DFT results

Q: What does PBEsol give for Al diffusion along the Σ3 (111)[1-10] symmetric tilt grain boundary in fcc Rh (remark: the same calculation in r2SCAN missed its lab check)?
A: The migration barrier of the pair of substitutional Al and a vacancy on Rh sites (along [1-10]) is 1.85 eV and the migration barrier of the pair of substitutional Al and a vacancy on Rh sites (along [11-2]) is 1.85 eV.

Task: estimate the r²SCAN result for Al diffusion along the coincidence interface of Rh(111) with Ti-terminated TiN(111) (matched at 16:13 surface cells, rotated by 13.9°, TiN strained by -0.4% and -0.4%) (remark: this method missed its lab check; an idealized interface; metastable, as the host can rebuild around the defect).
Answer: migration barrier of the pair of substitutional Al and a vacancy on Rh sites (along [-101]) 1.80 eV and migration barrier of the pair of substitutional Al and a vacancy on Rh sites (along [1-21]) 1.80 eV